Computed values

Calculations on Fe solute in titanium disilicide (Cmcm) (element-rich limits at μ_i = μ_i(pure element) or where a vacancy formation energy reaches zero, other compounds neglected) with optB86b-vdW on r2SCAN geometries (remark: not checked against measurements; this route is in doubt) yield a Q_int (equilibrium, Ti-rich, from the most stable site) of 3.83 eV and a Q_int (equilibrium, Si-rich, from the most stable site) of 3.64 eV.